BeWO₄ in P6₃mc, (112̄0) surface plane
functional: r2SCAN
surface energy: 0.4 J/m²

Sr₃AlN₃ in P2₁/c, (120) surface plane
functional: r²SCAN+rVV10
remark: may be polar
surface energy: 1.0 J/m²

In2Ga3AlAs6 in P1, (100) surface
functional: r²SCAN+rVV10
surface energy: 0.7 J/m²

Zr₁₅WO₉N₁₆ in R3, (404̄1) surface plane
functional: r2SCAN
surface energy: 1.3 J/m²

Zr4TiGe3 in I4/mcm, (211) surface
functional: r2SCAN
surface energy: 1.8 J/m²

MoRe2B in Cmcm, (021) surface
functional: PBEsol
surface energy: 3.7 J/m²

AgInGeS4 in I-4, (001) surface
functional: r2SCAN
remark: may be polar
surface energy: 0.6 J/m²

tetragonal WSi₂ in I4/mmm, (110) surface plane
functional: r2SCAN
surface energy: 2.4 J/m²